{"compound": "individual Ir adatom on Mo(110) at +3% (tensile) in-plane biaxial strain", "method": "r2SCAN+rVV10", "shortest distance to an Mo atom at the most stable adsorption site [angstrom]": 2.43, "adatom z coordinate at its ground-state site, with the clean surface's topmost atom at z = 0 [angstrom]": 1.71, "net Bader charge at the lowest-energy adsorption site [e]": -0.91, "unsigned Hirshfeld spin moment of the adatom in its ground-state adsorption site [μB]": 0.00}